tetragonal Al$_{3}$CuNi$_{4}$ (P4/mmm), constrained to the Ni$_{4}$AuAl$_{3}$ lattice by DFT-r2SCAN -> DOS within ~0.2 eV of E$_{F}$ 0.551 states/eV per atom
trigonal Al$_{3}$Ni$_{2}$Ru (P-3m1), (11-20)-plane biaxial strain: +1.5%, cell clamped out of plane by HSEsol -> calculated electronic band gap 0.00 eV